Crystal, Space group, Case, Functional, Remark, Result
RhCl(PF3)2* dissociation to Rh(PF3)2* + Cl* on B/Rh(111) with 23.5 B atoms/nm², -, 1.57 nm² cell, harmonic transition-state theory on r2SCAN+rVV10//rev-vdW-DF2, "the same calculation in rev-vdW-DF2 missed its lab check on clean surfaces' barriers; the layer has a lower arrangement that the search missed; the surface itself rearranges; the search may have missed a lower arrangement of the layer; no saddle, and the path may rise further; the slab's lower magnetic state isn't used; may be too fast, as any rise to the separated fragments isn't counted", log10 of the reactive uptake coefficient per gas-surface collision at T = 300 °C 0.0
amorphous SiO2 with 4.1 F per nm², -, "etch step (*O)3SiF + HF(g) + HF(g) → (*O)2SiF2 + *OH + HF(g) (HF breaking the Si-O back bond, with a second HF as the proton's relay), at the Si that starts bonded to F at 1.56, O at 1.61, O at 1.62 and O at 1.64 Å, whose 1.64 Å bond breaks, 1.45 nm² cell", HSE06-D3(BJ)//r2SCAN+rVV10, "not checked against measurements; one patch of a glass that a learned potential made; one site of one small amorphous model; the surface is metastable, as it has a lower form", coadsorption energy E_coads of both reactant molecules (negative = bound) -0.64 eV; reaction energy ΔEr (free reactants → free products) -1.20 eV; ΔE on going from isolated reactants to isolated products at the preferred site among those tested -1.34 eV; ΔE (separated reactants → adsorbed products) -1.52 eV; energy required to desorb the volatile reaction product 0.32 eV
monoclinic zirconium dioxide, "P21/c, #14", "(Ga_Zr–Cl_O) defect complex, charge -1, spin 1/2, on the O site with 3 Zr at a mean 2.09 Å, about C1 symmetry, nucleus: Ga with 5 O at 1.90 to 2.11 Å and 1 Cl at 2.34 Å, part of the defect, 4.63 Å from the atom with the most spin", r2SCAN on HSE06 geometries, "this charge is never the stable one; the sign means little, as η is near 1", nuclear quadrupole coupling constant (NQCC) of gallium-69 -14.2 MHz
diamond cubic silicon, "Fd-3m, #227", "(F_i–Pt_Si) defect complex, net spin 0 μB at charge +1 and 1 μB at charge 0, in a metastable form at charge 0", r2SCAN, it has rearranged away from the named sites; such energies were too low in their lab check, "photon energy of vertical emission on electron capture at charge +1, if radiative 0.12 eV; vertical photoionization energy for electron emission from charge state 0 0.22 eV; photon energy of vertical emission on hole capture at charge 0, if radiative 0.56 eV; vertical optical ionization energy, hole to the valence band, initial charge state +1 0.66 eV"
TaN (tantalum nitride), "P-6m2, #187", "freestanding 3.05 nm (10-10) film, 24 atomic layers, unlike faces with the top one Ta-terminated, 300 K, current along [0001]", RPBE on rescaled r2SCAN geometries, not checked against measurements, ballistic Landauer conductance per unit width at μ − EF = -0.2 eV 11.1 G₀/nm; ballistic Landauer conductance per unit width at μ − EF = -0.1 eV 9.56 G₀/nm; ballistic Landauer conductance per unit width at μ − EF = +0.1 eV 5.95 G₀/nm; ballistic Landauer conductance per unit width at μ − EF = +0.2 eV 4.99 G₀/nm
"(-111) surface of monoclinic HfO2, hydroxylated with 2.3 terminal and 2.3 bridging OH groups per nm², after exchange of OH for F at 3.1 per nm²", -, "recoil ejection of HfF from the surface, kick along the outward normal to the group HfF as a whole, which has 5 Hf-O and 1 Hf-F bonds to the surface and whose Hf lies 1.85 Å below the highest atom, 1.31 nm² cell at 0 K, one trajectory after a recoil of 22.6 eV, the departing fragment being the kicked atoms with any ligands that hung on them, less any that have broken away", r2SCAN molecular dynamics, "may be off, as the trajectory didn't conserve energy well", force pulling the departing fragment back at t = 113.8 fs 3.83 eV/Å; force pulling the departing fragment back at t = 148.3 fs -1.25 eV/Å; force pulling the departing fragment back at t = 179.8 fs 1.94 eV/Å; force pulling the departing fragment back at t = 214.3 fs 2.27 eV/Å; force pulling the departing fragment back at t = 256.3 fs 1.99 eV/Å
breaking of the Si-H bond of SiF3-H by OH⁻ ions accompanied by N(CH3)4⁺ in aqueous solution, -, "3 further explicit waters, etchant at 1 mol/L, its parts already together, associative path", ωB97M-V/C-PCM//B3LYP-D4, "this method missed its lab check; no saddle was found, so a constrained structure stands in for it", free energy of the Si–O bond-forming transition state TS1 relative to the isolated reactants at 25 °C 28.2 kJ mol⁻¹
the reaction SiI2N(CH3)2* → N(CH3)2* + SiI2* on Si/Ti-terminated C54-TiSi2(131) (axes a < b < c), -, -, harmonic transition-state theory on rev-vdW-DF2, this method missed its lab check on barriers; an adsorbate has partly split; further bonds break past the saddle, base-10 logarithm of the forward reaction rate constant in s⁻¹ at 200 °C 7.1; base-10 logarithm of the forward reaction rate constant in s⁻¹ at 300 °C 8.3; base-10 logarithm of the forward reaction rate constant in s⁻¹ at 400 °C 9.2
Ru (ruthenium), "Fm-3m, #225", "in shear on (001) along [110], other stresses relaxed", r2SCAN, not checked against measurements; approximate; only a few wavevectors were tested, "ideal strength (true stress, limited by phonon instability) 14.7 GPa; engineering shear strain at the onset of instability 5.8 %"
"AlN(10-10) terminated by Al–NH2 and N–H groups (one per surface Al and N, respectively)", -, "reaction N-H* + ZrCl4 → N-ZrCl3* + HCl (first ligand exchange), 0.93 nm² cell", r2SCAN+rVV10, other bonds change too, "E_HOMO (slab, vs. vacuum, after reaction, any gas product removed) -6.60 eV; slab LUMO energy relative to vacuum after the reaction step (any gaseous product removed) -3.01 eV; difference in surface-normal dipole per cell, reacted surface without any gaseous product minus the step's starting surface (positive towards the vacuum) -0.88 e Å"
non-crystalline In–Ga–Zn oxide with [In]:[Ga]:[Zn] = 3:2:1, -, "Zn atom (bonded to 3 O; to 4 O without the defect; 2.63 Å from the defect) at an O vacancy (charge +2; the missing O was bonded to 1 Ga and 3 Zn; nearest metals Zn at 2.4 Å, Zn at 2.5 Å, Zn at 2.6 Å, Ga at 2.7 Å and In at 3.1 Å)", r2SCAN, "not checked against measurements; a learned potential made the glass; without the cell's charged background, about 0.2 eV higher per unit of positive charge; with the core hole its sign may differ", "initial-state Zn 1s core-level shift (CLS) from the mean Zn binding energy in the defect-free film 0.44 eV; Zn 1s binding energy shift in the initial-state approximation, relative to the same atom without the defect 0.77 eV"
La3Rh4Ge4, Immm, "r2SCAN structure, axes a < b < c", LAK + Boltzmann transport with a constant relaxation time, the same calculation in r2SCAN missed its lab check on Hall coefficients for a constant mean free path; so anisotropic that a polycrystal's value can lie far from the mean, "ordinary Hall coefficient R0 at 295 K in a weak field parallel to a (negative for electron-like carriers) 12.1 ×10⁻¹⁰ m³/C; ordinary Hall coefficient for B ∥ b and ωcτ ≪ 1 at 295 K (RH < 0 for electrons) 0.415 ×10⁻¹⁰ m³/C; ordinary part of the weak-field Hall coefficient at 295 K for H//c (RH < 0 if electron-like) -3.67 ×10⁻¹⁰ m³/C; low-field ordinary Hall constant at 295 K, averaged over field directions (positive if hole-like) 2.93 ×10⁻¹⁰ m³/C"
amorphous In-Zn-O with In:Zn = 1:5, -, "Zn atom (with a share of the trapped electrons; neighbours O at 2.00, 2.08 and 2.18 Å; nearest metal Zn at 2.53 Å; 1.83 Å from the defect) at an O vacancy holding one H (charge -1; as H on metal; the missing O was bonded to 4 Zn; nearest metals Zn at 1.7 Å, Zn at 1.8 Å, Zn at 1.9 Å, Zn at 2.1 Å and Zn at 3.2 Å)", r2SCAN, "such values missed their lab check; a learned potential made the glass; it may ionize in a larger cell; metals trap two of the electrons, and in HSE06 such forms are almost never as stable as charge +1; the sign means little, as η is near 1", electric quadrupole interaction constant C_Q(⁶⁷Zn) -14.6 MHz; asymmetry ηQ of the quadrupole coupling tensor 0.90
amorphous In-Ga-Zn oxide (In:Ga:Zn = 1:3:2), -, "O atom (bonded to 3 Ga; 2.80 Å from the defect) at an O vacancy (charge +2; the missing O was bonded to 2 Ga and 1 Zn; nearest metals Ga at 2.0 Å, Zn at 2.2 Å, Ga at 2.2 Å, Ga at 2.9 Å and Ga at 2.9 Å)", LAK on r2SCAN geometries, such values missed their lab check; a learned potential made the glass, ¹⁷O quadrupolar coupling constant C_Q 5.26 MHz
wurtzite gallium nitride, "P63mc, #186", "(Ga_i–B_Ga) defect complex, charge +1, Cs symmetry, local vibrational mode: the highest of 2, mainly a stretch of N-B", r2SCAN, -, harmonic vibrational frequency shift on substituting ¹⁰B for the defect's ¹¹B 55.1 1/cm; change in harmonic vibrational frequency upon ¹⁵N labeling of one ¹⁴N located 1.27 Å from the B of the defect -22.6 1/cm
"(0001) face of hexagonal-phase La2O3 after hydroxylation, with OH at an areal density of 10.0 nm⁻²", -, "C atom (in C6H17N2OZr; bonded to 3 H and N; one of 2 alike) of the adsorbed product of the step O-Zr(NEtMe)3* + H2O → O-Zr(NEtMe)2(OH)* + HNEtMe (earlier: Zr(NEtMe)4 binds at O-H and loses NEtMe as HNEtMe), coverage 0.83 per nm²", r2SCAN ΔSCF on r2SCAN+rVV10 geometries, "its lab check passed, but had no case like this; one of several forms of this termination; the surface is metastable, as it has a lower form; the product may have lower forms; a little less sure, as it converged slowly", "C 1s BE (vs. E_vac of the adsorbate-free surface, one-point calibration to experiment) 289.25 eV"
paratellurite (tellurium dioxide), -, Ir_Te, r2SCAN, the spin is unsure, "m_loc(Ir), q = +1, PAW-sphere projection 1.06 μB; m_loc(Ir), q = 0, PAW-sphere projection 0.62 μB"
ZB indium phosphide, -, "(P_In–N_P) defect complex, charge +1, spin 1/2, about C3v symmetry, nucleus: In with 4 P at 2.54 to 2.61 Å, 7.05 Å from the atom with the most spin, mean of 3 alike", PBEsol on HSE06 geometries, this charge is never the stable one, ∫(ρ↑ − ρ↓) dV over the atom's Voronoi cell 0.006 electrons
V2AlC (vanadium aluminum carbide), "P63/mmc, #194", Os_i, PBEsol on r2SCAN geometries, not checked against measurements, "dissolution energy of Os, referenced to bulk Os 3.53 eV"
bare rutile SnO2(110), -, "ordered monolayer of the phosphonic acid C10H6F17O3P (R-PO(OH)2 → RPO3H* + H*, R = 1H,1H,2H,2H-perfluorodecyl, H* on a surface anion), 1.86 molecules per nm², 2 per cell", rev-vdW-DF2, "this kind of calculation missed its lab check; sensitive to the slab's thickness; such tilts were far too large; protons moved, so the layer isn't quite the equation's product", average inclination of the tails to the substrate normal 63.5 °
pristine surface of amorphous Al2O3, -, "surface Al atom (bonded to 5 O, and to N of the adsorbate; 0.9 Å below the adsorbate-free surface's top heavy atom) beside reacted SiMe3(NMe2) (split into C4H12NSi (on Al and O) and CH3 (on Al)), coverage 0.90 per nm²", r2SCAN ΔSCF on r2SCAN+rVV10 geometries, "its lab check passed, but had no case like this; one small patch, and a learned potential made the glass; other products may be lower", EB(Al 2p3/2) − EB(substrate Al 2p3/2) 0.22 eV; initial-state contribution to the substrate-referenced aluminum 2p3/2 binding-energy shift 0.26 eV; Al 2p3/2 final-state shift vs. the substrate line -0.04 eV
amorphous In-Ga-Zn oxide (In:Ga:Zn = 2:3:1), -, "O atom (bonded to 2 Ga and 1 Zn; 3.01 Å from the defect) at an O vacancy (charge 0; the missing O was bonded to 3 In; nearest metals In at 1.4 Å, In at 2.1 Å, In at 2.2 Å, Ga at 3.1 Å and Zn at 3.3 Å)", HSE06 on r2SCAN geometries, such values missed their lab check; a learned potential made the glass, ¹⁷O quadrupolar coupling constant C_Q 5.86 MHz
"solid Cu(C11H19O2)(C8H18Si2) (C11H19O2 has SMILES CC(C)CC(=O)C=C([O-])C(C)(C)C, C8H18Si2 has SMILES C[Si](C)(C)C#C[Si](C)(C)C)", -, "molecular crystal, space group P21/c, 4 formula units per primitive cell", PBE0-D4//rev-vdW-DF2, "the same calculation in rev-vdW-DF2 missed its lab check on differences between like compounds; melting and decomposition are ignored; this method overstates metal-organics' vapor pressures, on average over tenfold; a very soft mode may overstate the entropy and pressure", decimal logarithm of the saturated vapour pressure in Pa at 25 °C -1.1; decimal logarithm of the saturated vapour pressure in Pa at 75 °C 2.0
the aqueous cleavage of the Ti-O bond of TiF3-OSi(OH)3 (a cluster model of a silicate of Ti) by HCl, -, "3 further explicit waters, etchant at 1 mol/L, its parts already together, a path on which the metal first binds the new group", ωB97M-V/C-PCM//B3LYP-D4, "this method missed its lab check; no saddle was found, so a constrained structure stands in for it; includes the metal's uptake of water; the metal may hold too few waters; forms with a further bridge, which can be much lower, were left out", Gibbs free energy of TS3 (Ti-O bond cleavage) relative to the separated reactants at 25 °C 4.1 kJ mol⁻¹
sinoite (disilicon dinitride oxide), -, "Hf_i migration, path: the lowest for long-range travel along one line, charge +2", PBEsol, the supercell may bias an open shell's anisotropy; not checked against measurements, "∂Em/∂ε_biax in the (001) plane, tensile strain positive -110 meV/%; dE_m/dε (uniaxial stress ∥ [100], tensile ε > 0) -24 meV/%"
monoclinic gallium(III) oxide, -, "(Li_Ga–Cl_O) defect complex, charge +1, spin 1, on the Ga site with 4 O at a mean 1.84 Å and the O site with 3 Ga at a mean 1.91 Å, about Cs symmetry, nucleus: Ga with 6 O at 1.93 to 2.07 Å, 1.99 Å from the atom with the most spin, mean of 2 alike", r2SCAN on HSE06 geometries, -, nuclear quadrupole coupling constant (NQCC) of gallium-69 11.5 MHz; ∫(ρ↑ − ρ↓) dV over the atom's Voronoi cell -0.006 electrons
3C-SiC, F-43m, "Re on C's site, charge +1, 2 unpaired electrons, Re relaxed off the site, no free-carrier scattering, 1e20 defects/cm³", PBEsol (partly with r2SCAN force constants) + T-matrix and Boltzmann transport, "the same calculation in r2SCAN missed its lab check on dopants that give free carriers; leaves out scattering by the defect's spin or reorientation; from a small supercell, whose images affect the defect strongly", average mass-only phonon-defect scattering rate at 2 THz 5.0 ns⁻¹; average mass-only phonon-defect scattering rate at 3 THz 76 ns⁻¹; average mass-only phonon-defect scattering rate at 4 THz 800 ns⁻¹; average mass-only phonon-defect scattering rate at 6 THz 110 ns⁻¹; average mass-only phonon-defect scattering rate at 8 THz 66 ns⁻¹; average mass-only phonon-defect scattering rate at 12 THz 94 ns⁻¹
amorphous Ru50Ti50 with one Ru atom replaced by Y, -, mean over sites, RPBE on r2SCAN geometries, not checked against measurements; a learned potential made the glass, E_f of the substitutional defect relative to bulk Y and bulk Ru 1.53 eV
2H-molybdenum diselenide, -, Ba_Mo, r2SCAN+rVV10, this charge state isn't settled, "net atomic charge of Ba from Bader analysis, defect charge state 0 1.15 e; net atomic charge of Ba from Bader analysis, defect charge state -1 1.12 e; net atomic charge of Ba from Bader analysis, defect charge state -2 1.09 e; net atomic charge of Ba from Bader analysis, defect charge state -3 1.07 e"
orthorhombic PZO, -, "Gd_Pb, on the 4h site with 8 O neighbours at a mean 2.73 Å", HSE06, -, "closest gadolinium–oxygen distance, charge state +1 2.39 angstrom; Gd displacement from the ideal lattice site, charge state +1 0.04 angstrom; closest gadolinium–oxygen distance, charge state -1 2.28 angstrom; Gd displacement from the ideal lattice site, charge state -1 0.07 angstrom"
pristine Ta(110), -, "F atom (in F4W; bonded to W) of reacted WF6 (split into F4W (on Ta) and 2 × F (on Ta)), coverage 0.81 per nm²", r2SCAN on r2SCAN+rVV10 geometries, other products may be lower, "Bader charge on F in the ground state -0.64 e; Bader atomic charge q(F) in the core-hole final state, hole charge counted 0.01 e; change in adsorbate Bader electron population from the ground state to the core-hole state (overestimates electron transfer) 0.81"
amorphous Ga-Zn-O with Ga:Zn = 1:2, -, "O atom (neighbours Ga at 1.83 Å (which has 5 O), Zn at 1.92 Å (4 O), Zn at 1.93 Å (3 O); 2.93 Å from the defect) at an O vacancy (charge 0; the missing O was bonded to 1 Ga and 3 Zn; nearest metals Zn at 1.4 Å, Zn at 1.8 Å, Zn at 1.8 Å, Ga at 3.2 Å and Zn at 3.2 Å)", LAK on r2SCAN geometries, such values missed their lab check; a learned potential made the glass; includes a lasting rearrangement of the glass, ¹⁷O quadrupolar coupling constant C_Q 3.25 MHz; asymmetry ηQ of the quadrupole coupling tensor 0.24